DFT results

formula, symmetry, theory, remark, "energy of mixing ΔE_mix (reference states: Co2Cu5Al and Co2Ag5Al, both in space group Pmm2) [meV/atom]"
intermetallic Co2Cu4AgAl, "Pmm2, orthorhombic", EAM (force field), doubtful: the cell and its end members may not have kept one structure, 26.18
intermetallic Co2Cu2Ag3Al, "P4mm, tetragonal", BEEF-vdW, doubtful: it includes the strain energy of another functional's geometry, 55.62